1. ZrOTe (space group P4/nmm, #129): AMSET without the carriers' screening of phonons (r2SCAN's bands fitted to HSE06's, with spin-orbit coupling) share of polar phonons in the pure crystal's scattering of holes at 600 K 89 %, ratio of the best axis's peak power factor with holes at 600 K by AMSET to the worst axis's at that doping 2.4, peak power factor with holes at 600 K by AMSET along the best axis 23.1 μW/(cm K²), conductivity with 10¹⁹ holes per cm³ at 600 K by AMSET 43 S/cm, mobility with 10¹⁹ holes per cm³ at 600 K by AMSET 27 cm²/(V s)